According to r²SCAN, C8H5ClN4 (space group P-1) (+1% biaxial strain in the (001) plane) (remark: doubtful) has a mean electron mass of 3.60 electron masses.